| Compound | Case | Theory | Remark | Result |
|---|---|---|---|---|
| low-density a-InGaZnO₄ (ρ = 5.24 g/cm³) | O atom (bonded to 4 In; to 3 In without the defect; 3.18 Å from the defect) at an O vacancy (charge 0; the missing O was bonded to 1 In, 1 Ga and 1 Zn; nearest metals Zn at 1.6 Å, Ga at 1.8 Å, In at 2.5 Å, Zn at 2.6 Å and In at 3.1 Å) | LAK on r2SCAN geometries | such values missed their lab check; a learned potential made the glass | C_Q (e²qQ/h) of ¹⁷O -3.55 MHz |
| amorphous In-Ga-Zn oxide (In:Ga:Zn = 1:3:2) | O atom (bonded to 1 In and 3 Zn; 3.99 Å from the defect) at interstitial H (charge +1; as a hydroxyl; nearest metals Zn at 2.4 Å, Zn at 2.5 Å, In at 2.6 Å, Zn at 2.7 Å and Zn at 3.0 Å) | LAK on r2SCAN geometries | such values missed their lab check; a learned potential made the glass | C_Q (e²qQ/h) of ¹⁷O -2.82 MHz |
| amorphous In-Ga-Zn oxide (In:Ga:Zn = 2:1:1) | O atom (bonded to 4 In; 2.56 Å from the defect) at interstitial H (charge -1; as H on metal; nearest metals Ga at 1.9 Å, In at 2.0 Å, Zn at 2.5 Å, In at 3.0 Å and In at 3.1 Å) | LAK on r2SCAN geometries | such values missed their lab check; a learned potential made the glass; usually not the lowest form at this charge | C_Q (e²qQ/h) of ¹⁷O -1.30 MHz |
| a-InGaZnO (In:Ga:Zn = 4:2:3) | O atom (bonded to 1 In, 2 Ga and 1 Zn; 3.07 Å from the defect) at an O vacancy holding one H (charge +1; as H on metal; the missing O was bonded to 2 In and 2 Ga; nearest metals Ga at 1.8 Å, Ga at 2.1 Å, In at 2.5 Å, In at 2.5 Å and Zn at 3.2 Å) | r2SCAN | such values missed their lab check; a learned potential made the glass | C_Q (e²qQ/h) of ¹⁷O -3.24 MHz; EFG tensor asymmetry 0.78 |
| amorphous In-Ga-Zn oxide (In:Ga:Zn = 2:1:2) | O atom (bonded to 2 In and 1 Ga at 1.83 to 2.09 Å), defect-free, quenched sample 3 | LAK on r2SCAN geometries | such values missed their lab check; a learned potential made the glass | C_Q (e²qQ/h) of ¹⁷O 5.02 MHz |
| amorphous indium-zinc oxide (1:1 In:Zn) | O atom (bonded to 3 In; to 4 In without the defect; 1.36 Å from the defect) at interstitial H (charge +1; as a hydroxyl; nearest metals In at 2.6 Å, In at 2.6 Å, In at 2.7 Å, In at 2.8 Å and In at 2.8 Å) | HSE06 on r2SCAN geometries | such values missed their lab check; a learned potential made the glass; includes a lasting rearrangement of the glass | C_Q (e²qQ/h) of ¹⁷O -3.75 MHz |
| Ga₂O₃ in the amorphous phase | O atom (bonded to 3 Ga; 3.72 Å from the defect) at interstitial H (charge -1; as a hydroxyl; nearest metals Ga at 2.6 Å, Ga at 2.6 Å, Ga at 2.8 Å, Ga at 2.9 Å and Ga at 3.1 Å) | HSE06 on r2SCAN geometries | such values missed their lab check; a learned potential made the glass; metals trap two of the electrons, and in HSE06 such forms are almost never as stable as charge +1; includes a lasting rearrangement of the glass | C_Q (e²qQ/h) of ¹⁷O 6.40 MHz |